Q: What does r²SCAN give for Si at the fcc Rh Σ5 (310)[001] symmetric tilt GB (solute on the roomiest Rh site, 0.91 nm² of boundary per solute atom) (remark: this method missed its lab check)?
A: The ΔE_seg (bulk Rh substitutional reference, negative = exothermic segregation) is 0.22 eV.